1. clean Si(001)-2×1, reaction Si3H8(g) → SiH(SiH3)2* + H* (dissociative adsorption; SiH(SiH3)2 goes to the Ge atom and H to the Si atom) at neighbouring atoms of two dimers in one row (bare Si and bare Ge), 2.36 nm² cell: transition-state theory on r2SCAN+rVV10 (remark: this method missed its lab check on barriers; a state with two lone dangling bonds may have a lower, spin-polarized form) log10 r (r in s⁻¹ per free site), from the gas phase at 1 Torr and 400 °C 2.4, log10 r (r in s⁻¹ per free site), from the gas phase at 1 Torr and 600 °C 2.1, log10 r (r in s⁻¹ per free site), from the gas phase at 1 Torr and 800 °C 1.9, log10 r (r in s⁻¹ per free site), from the gas phase at 1 Torr and 1000 °C 1.8, log k (base 10, s⁻¹) referenced to the adsorbed state, T = 400 °C 9.1, log k (base 10, s⁻¹) referenced to the adsorbed state, T = 600 °C 9.9
2. hydrogen-terminated silicon (111) with one Si-H bond per top-layer atom, etch step (*Si)SiH(OH)2 + HCl(g) → *SiH + SiHCl(OH)2(g) (HCl breaking the last Si-Si back bond), A_cell = 1.15 nm²: transition-state theory on r2SCAN+rVV10 (remark: this method missed its lab check on barriers) log₁₀ of the barrier-crossing rate (s⁻¹ per free site) from the gas phase at 25 °C and 1 Torr -13.1, log₁₀ of the barrier-crossing rate (s⁻¹ per free site) from the gas phase at 250 °C and 1 Torr -6.7, log₁₀ of the barrier-crossing rate (s⁻¹ per free site) from the gas phase at 600 °C and 1 Torr -3.1, decadic logarithm of the barrier-crossing rate constant in s⁻¹ from the adsorbed state at 25 °C -8.2, decadic logarithm of the barrier-crossing rate constant in s⁻¹ from the adsorbed state at 250 °C 0.2, decadic logarithm of the barrier-crossing rate constant in s⁻¹ from the adsorbed state at 600 °C 4.6
3. α-cristobalite SiO2(101) surface with 4.9 single silanols/nm², etch step (*O)3SiF + NH3(g) → (*O)2SiF(NH2) + *OH (NH3 breaking the Si-O back bond), A_cell = 1.63 nm²: transition-state theory on HSE06-D3(BJ)//r2SCAN+rVV10 with a ωB97M-V cluster correction (remark: r2SCAN+rVV10 missed its lab check on barriers; a higher saddle may lie on the way) log₁₀ of the barrier-crossing rate (s⁻¹ per free site) from the gas phase at 250 °C and 1 Torr -9.0, log₁₀ of the barrier-crossing rate (s⁻¹ per free site) from the gas phase at 600 °C and 1 Torr -4.5, decadic logarithm of the barrier-crossing rate constant in s⁻¹ from the adsorbed state at 25 °C -19.1, decadic logarithm of the barrier-crossing rate constant in s⁻¹ from the adsorbed state at 250 °C -5.8, decadic logarithm of the barrier-crossing rate constant in s⁻¹ from the adsorbed state at 600 °C 1.2
4. bilayer-stepped 4H-SiC(0001), otherwise H-saturated, reaction SiH4(g) → SiH3* + H* (dissociative adsorption; SiH3 goes to the C atom and H to the Si atom) at an atom of a step's edge and the lower terrace's nearest (bare C and bare Si), in-plane supercell area 2.62 nm²: transition-state theory on rev-vdW-DF2//r2SCAN+rVV10 (remark: r2SCAN+rVV10 missed its lab check on barriers) log10 r (r in s⁻¹ per free site), from the gas phase at 1 Torr and 1100 °C 3.9, log10 r (r in s⁻¹ per free site), from the gas phase at 1 Torr and 1350 °C 4.0, log10 r (r in s⁻¹ per free site), from the gas phase at 1 Torr and 1600 °C 4.1
5. amorphous HfO2 with an unpassivated surface, etch step *Hf + *OH + HF(g) → *Hf-F + H2O(g) (HF turning OH into H2O; once the site has reacted with 1 HF), 1.19 nm² slab cell: transition-state theory on ωB97M-V//r2SCAN+rVV10 (remark: not checked against measurements; one patch of a glass that a learned potential made; the products lie above the transition state) log10 r (r in s⁻¹ per free site) from the gas phase at 1 Torr, 250 °C 4.7, log10 r (r in s⁻¹ per free site) from the gas phase at 1 Torr, 600 °C 3.9, common logarithm of the elementary-step rate constant in s⁻¹ at 25 °C, referenced to the adsorbed state 8.6, common logarithm of the elementary-step rate constant in s⁻¹ at 250 °C, referenced to the adsorbed state 10.2, common logarithm of the elementary-step rate constant in s⁻¹ at 600 °C, referenced to the adsorbed state 11.1
6. β-phase Si3N4(0001) with surface group densities of 6.0 nm⁻² (NH2) and 6.0 nm⁻² (NH), reaction N-AlMeCl* + NH3 → N-AlCl(NH2)* + CH4 (co-reactant's ligand exchange; following N-H* + AlMe2Cl → N-AlMeCl* + CH4; the grafted Al is bonded to one N and two NH2 of the surface), in-plane supercell area 1.50 nm²: transition-state theory on RPBE//r2SCAN+rVV10 (remark: r2SCAN+rVV10 missed its lab check on barriers) log10 r (r in s⁻¹ per free site), from the gas phase at 1 Torr and 100 °C -13.0, log10 r (r in s⁻¹ per free site), from the gas phase at 1 Torr and 200 °C -9.5, log10 r (r in s⁻¹ per free site), from the gas phase at 1 Torr and 300 °C -7.2, log10 r (r in s⁻¹ per free site), from the gas phase at 1 Torr and 400 °C -5.6
7. H-Ge(100) surface (2×1, 1 H on each dimer atom), etch step (*Ge)2(*GeH)GeH + NH3(g) → (*Ge)(*GeH)GeH(NH2) + *GeH (NH3 breaking the Ge-Ge back bond), A_cell = 1.28 nm²: transition-state theory on rev-vdW-DF2//r2SCAN+rVV10 (remark: r2SCAN+rVV10 missed its lab check on barriers) log₁₀ of the barrier-crossing rate (s⁻¹ per free site) from the gas phase at 25 °C and 1 Torr -19.8, log₁₀ of the barrier-crossing rate (s⁻¹ per free site) from the gas phase at 250 °C and 1 Torr -10.3, log₁₀ of the barrier-crossing rate (s⁻¹ per free site) from the gas phase at 600 °C and 1 Torr -5.0, decadic logarithm of the barrier-crossing rate constant in s⁻¹ from the adsorbed state at 25 °C -14.5, decadic logarithm of the barrier-crossing rate constant in s⁻¹ from the adsorbed state at 250 °C -3.7
8. monolayer WS2, etch step Cl2(g) → Cl (held as an anion, near the surface but with no covalent bond to it) + Cl (on 1 S) (Cl2 breaking its Cl-Cl bond), 1.39 nm² slab cell: transition-state theory on RPBE//r2SCAN+rVV10 (remark: not checked against measurements) log10 r (r in s⁻¹ per free site) from the gas phase at 1 Torr, 25 °C -28.6, log10 r (r in s⁻¹ per free site) from the gas phase at 1 Torr, 250 °C -15.2, log10 r (r in s⁻¹ per free site) from the gas phase at 1 Torr, 600 °C -7.9
9. bare Si(001)-2×1 surface with one P atom buried just below the reaction site, reaction Si2H6(g) → Si2H5* + H* (dissociative adsorption) at the two atoms of one dimer (bare Si and bare Si), in-plane supercell area 2.36 nm²: transition-state theory on RPBE//r2SCAN+rVV10 (remark: r2SCAN+rVV10 missed its lab check on barriers) log10 r (r in s⁻¹ per free site), from the gas phase at 1 Torr and 400 °C -1.6, log10 r (r in s⁻¹ per free site), from the gas phase at 1 Torr and 600 °C -0.7, log10 r (r in s⁻¹ per free site), from the gas phase at 1 Torr and 800 °C -0.1, log10 r (r in s⁻¹ per free site), from the gas phase at 1 Torr and 1000 °C 0.4
10. otherwise H-covered Ge(001)-2×1, reaction PH3(g) → PH2* + H* (dissociative adsorption; PH2 goes to the Ge atom and H to the Sn atom) at the two atoms of one dimer (bare Ge and bare Sn), 2.56 nm² cell: transition-state theory on r2SCAN+rVV10 (remark: this method missed its lab check on barriers) log10 r (r in s⁻¹ per free site), from the gas phase at 1 Torr and 300 °C 2.4, log10 r (r in s⁻¹ per free site), from the gas phase at 1 Torr and 400 °C 2.4, log10 r (r in s⁻¹ per free site), from the gas phase at 1 Torr and 500 °C 2.4, log k (base 10, s⁻¹) referenced to the adsorbed state, T = 300 °C 4.5, log k (base 10, s⁻¹) referenced to the adsorbed state, T = 400 °C 5.6, log k (base 10, s⁻¹) referenced to the adsorbed state, T = 500 °C 6.5
11. clean Pt(111), etch step NF3(g) → F (on 1 Pt) + NF2 (on 1 Pt) (NF3 breaking its N-F bond), 1.07 nm² slab cell: transition-state theory on RPBE//r2SCAN+rVV10 (remark: not checked against measurements; its electronic state is in doubt) log10 r (r in s⁻¹ per free site) from the gas phase at 1 Torr, 25 °C -12.7, log10 r (r in s⁻¹ per free site) from the gas phase at 1 Torr, 250 °C -6.4, log10 r (r in s⁻¹ per free site) from the gas phase at 1 Torr, 600 °C -2.9